Calculated properties

Y₆TeS₁₂ (space group R3̄, No. 148) by PET-OMat-S (machine-learned potential) → isotropic shear modulus μ (Hill approximation) 10.32 GPa, E_VRH 29.29 GPa, single-crystal elastic constant C11 88.26 GPa, single-crystal elastic constant C12 58.13 GPa, single-crystal elastic constant C13 45.34 GPa, single-crystal elastic constant C33 77.63 GPa
Ba2NiAgAs2 (space group P-6m2) by PET-OMat-S (machine-learned potential) → isotropic shear modulus μ (Hill approximation) 23.81 GPa, E_VRH 61.67 GPa, single-crystal elastic constant C11 90.68 GPa, single-crystal elastic constant C12 43.55 GPa, single-crystal elastic constant C13 31.13 GPa, single-crystal elastic constant C33 67.14 GPa